[optB88-vdW//rev-vdW-DF2] the reaction SiHF* → SiH* + F* on Ir(100) (remark: the same calculation in rev-vdW-DF2 missed its lab check): activation energy from the adsorbed reactant = 1.39 eV
[rev-vdW-DF2] α-cristobalite SiO2(101) with 4.9 single silanols per nm², band of the antisymmetric N-C stretch of CH3 bonded to N (mixed with the rock of CH3 bonded to N; the lower in wavenumber of 2 such; one mode per cell) at the reacting site after the step O-HfCl3* + Me2NNH2 → O-HfCl2(NHNMe2)* + HCl (earlier: HfCl4 binds at O-H and loses Cl as HCl), 1.6 nm² cell (remark: the product may have lower forms): bond length averaged over the stretching bonds = 1.475 Å
[LAK on r²SCAN geometries] amorphous indium gallium zinc oxide with an atomic ratio of In:Ga:Zn = 2:1:3, Zn atom (bonded to 4 O; 3.07 Å from the defect) at interstitial H (charge +1; as a hydroxyl; nearest metals Zn at 2.3 Å, Ga at 2.5 Å, Ga at 2.6 Å, In at 2.6 Å and In at 2.9 Å) (remark: such values missed their lab check; a learned potential made the glass): ⁶⁷Zn C_Q = 14.7 MHz
[optB86b-vdW] bilayer of α-In2Se3-type Al2Se3 (fourfold side down) midway between AbBcA BaAcB and AbBcA CbBaC stacking, registry given bottom first, anions in caps (remark: not checked against measurements; rough, as the gap is nearly or fully closed; sensitive to the choice of valence shells): total energy minus that of the AbBcA BaAcB stacking = 15.63 meV per unit cell, interlayer spacing d (between the facing atomic planes) = 3.373 Å
[r2SCAN meta-GGA] amorphous In-Zn oxide (In:Zn = 2:1), H atom (neighbours In at 1.83 Å (which has 4 O), In at 1.91 Å (5 O); nearest O at 2.88 and 2.95 Å) at an O vacancy holding one H (charge -1; as H on metal; the missing O was bonded to 3 In; nearest metals In at 1.8 Å, In at 2.0 Å, In at 3.0 Å, In at 3.5 Å and Zn at 3.5 Å) (remark: such values missed their lab check, which had only other elements; a learned potential made the glass; it may ionize in a larger cell; metals trap two of the electrons, and in HSE06 such forms are almost never as stable as charge +1; includes a lasting rearrangement of the glass): ²H C_Q = 0.077 MHz, electric field gradient asymmetry parameter = 0.05
[r2SCAN meta-GGA] orthorhombic molybdenum mononitride in #62, zinc diffusing by the vacancy mechanism, replacing molybdenum, paired with a molybdenum vacancy, with b < c < a (remark: a structure wasn't relaxed in its final electronic state): net Bader charge of the Zn atom in the transition state = 1.15 e, local magnetic moment on Zn in the transition state = 0.01 μB, transition-state relaxation volume = -0.9 Å³, shortest Zn-N interatomic distance at the saddle point = 2.11 Å
[RPBE] individual V atom on the (111) surface of Rh (remark: the same calculation in r2SCAN+rVV10 missed its lab check on metal adatoms): E_ad, free-atom reference (negative for exothermic adsorption) = -4.816 eV
[HSE06 hybrid DFT] HZO in #7, point defect Fe_{Hf}, M_tot = 4 μ_B at q = +2, M_tot = 5 μ_B at q = +1, metastable state at q = +2 (remark: the same atoms are lower as another defect; may be a broken-symmetry spin state; the spin is unsure; such energies were too low in their lab check): vertical photoluminescence energy for electron capture at charge +2 = 4.01 eV
[HSE06 hybrid DFT] silicon, Sn_{Si}–Ni_{i}, Q = +1, S = 1/2, point group ~Cs (remark: sensitive to the k-mesh): total nickel spin population = 0.44 electrons, total silicon spin population = 0.45 electrons, total tin spin population = 0.11 electrons
[r2SCAN meta-GGA] amorphous indium gallium zinc oxide with an atomic ratio of In:Ga:Zn = 3:2:1, O atom (bonded to 2 In and 1 Ga; to 2 In, 1 Ga and 1 Zn without the defect; 1.80 Å from the defect) at interstitial H (charge -1; as a hydroxyl; nearest metals Zn at 2.4 Å, Ga at 2.4 Å, Ga at 2.5 Å, Ga at 2.7 Å and In at 2.9 Å) (remark: such values missed their lab check; a learned potential made the glass; metals trap two of the electrons, and in HSE06 such forms are almost never as stable as charge +1; includes a lasting rearrangement of the glass): ¹⁷O C_Q = -3.75 MHz, electric field gradient asymmetry parameter = 0.66
[HSE06 hybrid DFT] zinc selenide, sodium interstitial migration, path: the lowest for long-range travel, charge +1 (remark: not checked against measurements): minimum eigenvalue of ΔP_ij = P_ij(saddle) − ⟨P_ij(ground state)⟩, averaged over orientations, P being the elastic dipole tensor (positive for expansion) = -2.0 eV, ΔP_2 (ΔP_1 ≤ ΔP_2 ≤ ΔP_3), principal values of the saddle-point elastic dipole minus the orientation-averaged ground-state dipole, positive = expansive = 4.9 eV, largest eigenvalue of ΔP_ij = P_ij(saddle) − ⟨P_ij(ground state)⟩ averaged over orientations (positive for lattice expansion) = 4.9 eV
[RPBE ΔSCF on r²SCAN+rVV10 geometries] TaN(100) (cubic, clean, distorted), C atom (bonded to H and 2 C, and to Ta of the surface; C-C 1.37 to 1.48 Å, C-surface Ta 2.82 Å; one of 4 alike) of intact adsorbed benzene, coverage = 0.65/nm2 (remark: its lab check passed, but had no case like this; the thin slab distorts; the surface is metastable, as it has a lower form; the slab is probably too thin, so it may be 0.4 eV off): binding energy of the C 1s photoemission line (zero at the Fermi level, calibrated using one measured line) = 284.54 eV
[HSE06 on r²SCAN geometries] amorphous Ga-Zn oxide (Ga:Zn = 1:5), O atom (bonded to 1 Ga and 3 Zn; 2.58 Å from the defect) at an O vacancy holding two H (charge 0; as two H on metals; the missing O was bonded to 4 Zn; nearest metals Zn at 2.0 Å, Zn at 2.1 Å, Zn at 2.4 Å, Zn at 2.8 Å and Zn at 2.9 Å) (remark: such values missed their lab check; a learned potential made the glass; includes a lasting rearrangement of the glass): ¹⁷O C_Q = 3.01 MHz
[LDA on rescaled PBEsol geometries] cubic nickel in #225, (775) surface, stepped surface with (111) terraces, unreconstructed (remark: not checked against measurements): WF = 5.31 eV [expt.: Ni (Fm-3m): work function = 5.22 eV]
[HSE06 hybrid DFT] a Si dangling bond (backed by one Ge, one O and one Si) near the interface of HfO2/SiO2 on Si0.5Ge0.5(001) strained to Si, 0.4 Å into the Si0.5Ge0.5 from interface 4, the lower (001) face of Si0.5Ge0.5 against SiO2, total charge 0, reaction: Si-H + HF → Si-F + H2 (remark: one path at one site in one model; an end point may not be fully relaxed; not checked against measurements): E(initial) w.r.t. isolated passivated site (q = 0) + gas-phase HF = -0.40 eV, energy of the transition state with respect to a lone neutral passivated site and a free HF molecule = 1.29 eV, final-state energy minus the summed energies of the separate neutral passivated site and gas-phase HF molecule = -1.30 eV, total-energy change from separated reactants to separated products = -1.18 eV
[harmonic transition-state theory on rev-vdW-DF2] dissociation of NbI5* into NbI4* and I* on the Si-terminated NbSi2(10-12) surface precovered with 13.7 Si atoms/nm², surface cell area 1.53 nm² (remark: this method missed its lab check on clean surfaces' barriers; the surface itself rearranges; the layer has a lower arrangement that the search missed; the barrier may be too high, as the path starts above the reactants' lowest state; no saddle was found on the path; may be too fast, as any rise to the separated fragments isn't counted): lg(k_fwd/s⁻¹) at 200 °C = 10.4, lg(k_fwd/s⁻¹) at 300 °C = 11.1, lg(k_fwd/s⁻¹) at 400 °C = 11.6